DFT results

Task: estimate the r²SCAN result for NaBa2BiH2 [Pnma].
Answer: density 4.65 g/cm³ and cohesive energy 2.72 eV/atom

Task: estimate the r²SCAN result for Na2Ag2Ge [Fdd2].
Answer: density 4.82 g/cm³ and cohesive energy 2.46 eV/atom

Task: estimate the r²SCAN+rVV10 result for Ta7Co4B7Te2 [Cm].
Answer: density 11.59 g/cm³, energy above competing phases 106 meV/atom, cohesive energy 6.94 eV/atom and states at Fermi level 0.32 per eV per atom

Task: estimate the r²SCAN+U+rVV10 result for ScTi8Cl18 [P1].
Answer: density 2.86 g/cm³ and energy above competing phases 18 meV/atom

Task: estimate the r²SCAN+U result for Ba2Co2O5 [P2_1].
Answer: density 5.70 g/cm³

Q: What does r²SCAN give for GdPt2Pb [P6_3/mmc]?
A: The density is 14.67 g/cm³, the energy above competing phases is 46 meV/atom, the cohesive energy is 5.37 eV/atom and the states at Fermi level is 0.49 per eV per atom.

Task: estimate the PBE result for Sr3Sc4O9 [R3].
Answer: density 4.36 g/cm³, energy above competing phases 16 meV/atom and cohesive energy 6.33 eV/atom

Task: estimate the r²SCAN result for ScBeSi [I41md].
Answer: density 3.00 g/cm³, energy above competing phases 20 meV/atom, cohesive energy 4.78 eV/atom and states at Fermi level 0.40 per eV per atom

Q: What does r²SCAN give for NaP [P2_12_12_1]?
A: The density is 2.11 g/cm³, the energy above competing phases is -21 meV/atom and the cohesive energy is 2.74 eV/atom.

Task: estimate the PBE result for Tl3AlF6 [R-3m].
Answer: density 6.68 g/cm³, energy above competing phases 18 meV/atom and cohesive energy 4.13 eV/atom

Task: estimate the r²SCAN+U result for LiV2F6 [P312].
Answer: density 3.79 g/cm³ and energy above competing phases 17 meV/atom

Q: What does r²SCAN give for LiNdPb6 [P4mm]?
A: The density is 10.20 g/cm³, the energy above competing phases is 13 meV/atom and the states at Fermi level is 0.37 per eV per atom.

Task: estimate the r²SCAN result for AgO [P4_2/m].
Answer: density 7.60 g/cm³, energy above competing phases 14 meV/atom, cohesive energy 3.00 eV/atom and states at Fermi level 0.52 per eV per atom
As measured, AgO (monoclinic, P21/c) has a density of 7.713 g/cm³ (298 K, X-ray density).

Q: What does r²SCAN give for Li2CdPb [R-3m]?
A: The density is 6.97 g/cm³, the energy above competing phases is 22 meV/atom, the cohesive energy is 2.04 eV/atom and the states at Fermi level is 0.28 per eV per atom.

Q: What does r²SCAN+rVV10 give for CuCl4 [P-1]?
A: The density is 2.90 g/cm³, the energy above competing phases is 53 meV/atom and the cohesive energy is 2.39 eV/atom.

Task: estimate the r²SCAN result for Na2NpO4 [Cmmm].
Answer: density 5.17 g/cm³, energy above competing phases 51 meV/atom and cohesive energy 5.18 eV/atom

Q: What does r²SCAN give for PdPtBr4 [P-1]?
A: The density is 6.04 g/cm³, the energy above competing phases is 10 meV/atom and the cohesive energy is 2.88 eV/atom.

Task: estimate the r²SCAN result for Cu2Al2Si [P-3m1].
Answer: density 4.81 g/cm³, cohesive energy 3.91 eV/atom and states at Fermi level 0.297 per eV per atom

Q: What does r²SCAN+rVV10 give for Ag2BaGeS4 [I-42m]?
A: The density is 4.95 g/cm³, the energy above competing phases is -31 meV/atom and the cohesive energy is 4.05 eV/atom.
When it is measured, the density is 4.898 g/cm³ (tetragonal, calculated from X-ray cell).

Task: estimate the r²SCAN result for Rb2NaIrBr6 [P-3m1].
Answer: density 4.30 g/cm³, energy above competing phases -12 meV/atom and cohesive energy 3.10 eV/atom

Q: What does r²SCAN+U give for Sr3Fe2O4Cl2 [I4/mmm]?
A: The density is 4.62 g/cm³ and the energy above competing phases is 39 meV/atom.

Q: What does r²SCAN give for CuRhSe2 [P3m1]?
A: The density is 7.19 g/cm³, the energy above competing phases is 140 meV/atom, the cohesive energy is 3.88 eV/atom and the states at Fermi level is 0.18 per eV per atom.

Q: What does PBE+U give for MgCdMn2O4 [Cmmm]?
A: The density is 5.59 g/cm³.

Q: What does r²SCAN+D4 give for Ge2H3Cl2 [R3]?
A: The density is 2.58 g/cm³ and the energy above competing phases is 75 meV/atom.

Q: What does r²SCAN give for Cu2ThO4 [I4_1/a]?
A: The density is 8.44 g/cm³ and the cohesive energy is 5.74 eV/atom.

Task: estimate the r²SCAN result for Rh3CdB [Pm-3m].
Answer: density 10.35 g/cm³, energy above competing phases 24 meV/atom, cohesive energy 4.95 eV/atom and states at Fermi level 0.82 per eV per atom

Q: What does PBE give for NaGd5S8 [I-4]?
A: The density is 5.92 g/cm³ and the cohesive energy is 5.15 eV/atom.

Q: What does r²SCAN give for half-Heusler ScNiSb [F-43m]?
A: The density is 6.67 g/cm³, the energy above competing phases is -239 meV/atom and the cohesive energy is 4.73 eV/atom.

Task: estimate the r²SCAN+U+rVV10 result for AgPdCrF6 [R3].
Answer: density 5.17 g/cm³ and energy above competing phases 47 meV/atom

Q: What does r²SCAN give for LaCoAl4 [Pmma]?
A: The density is 4.68 g/cm³, the energy above competing phases is -4 meV/atom, the cohesive energy is 4.34 eV/atom and the states at Fermi level is 0.20 per eV per atom.
Experiment gives it a density of 4.61 g/cm³ (orthorhombic).

Task: estimate the r²SCAN result for CsFePO4 [Pnma].
Answer: density 3.87 g/cm³, energy above competing phases 15 meV/atom and cohesive energy 5.04 eV/atom

Q: What does r²SCAN+rVV10 give for LiMnVO4 [Cmcm]?
A: The density is 3.81 g/cm³, the energy above competing phases is -8 meV/atom and the cohesive energy is 5.53 eV/atom.